DFT results

| crystal | symmetry | case | method | remark | result |
|---|---|---|---|---|---|
| KLiMgSe$_2$ | I$\bar{4}$m2 | - | DFT-LDA | doubtful: it includes the strain energy of another functional's geometry | formation energy -1.28 eV/atom |
| ZrTiAg | P4/nmm | - | hybrid DFT (HSE06) | - | density of states within about 0.2 eV of the Fermi level 0.425 states/eV per atom; shear modulus (Hill average) 48.30 GPa; Young's modulus (Hill average) 126.4 GPa; elastic constant C11 180.1 GPa; elastic constant C12 56.32 GPa; elastic constant C13 94.21 GPa |
| BaSrMg | F$\bar{4}$3m | - | PET-MAD-S 1.6 (machine-learned potential) | - | lowest optical phonon at the zone centre (negative if imaginary) 85.87 cm⁻¹ |
| Al$_2$In$_2$PAsSb$_2$ | Fmm2 | - | B1WC | - | volume 27.3 Å³/atom |
| CaPtPb2O6 | Cmmm | at 5 GPa | mBEEF | - | computed band gap 0.00 eV |
| TlCl$_2$Br | Cm | - | rev-vdW-DF2 | - | computed band gap 1.32 eV |
| CdAl2 | Fm-3m | - | DFT (PBEsol) | - | elastic constant C44 15.97 GPa; Poisson's ratio (Hill average) 0.440 |
| Si3GeO8 | Pmmm | - | rigid-ion Morse (force field) | - | volume 8.6 Å³/atom |